First-principles data

According to r2SCAN molecular dynamics, the recoil ejection of Ga from the surface of clean In0.5Ga0.5As(110) surface (7.027 eV recoil of an Ga lying 0.84 Å below the topmost atom (3 Ga-As bonds to the surface) at 25° to the outward normal, random open azimuth, 1.46 nm² supercell, 0 K, one trajectory) has a magnetic moment within the Ga's atomic spheres (at 119.77 fs) of 0.00 μB, a magnetic moment within the Ga's atomic spheres (at 145.83 fs) of 0.00 μB, a magnetic moment within the Ga's atomic spheres (at 173.98 fs) of 0.11 μB and a magnetic moment within the Ga's atomic spheres (at 207.86 fs) of 0.14 μB.